Computed values

crystal	space group	functional	remark	E_mix (ref. Mg₂NF and Mg₂NH, both Fd-3m) [meV atom⁻¹]
Mg8N4H3F	R-3m	WC	doubtful: it includes the strain energy of another functional's geometry	3.852
Mg4N2HF	Imma	HSE06	doubtful: the cell and its end members may not have kept one structure	4.373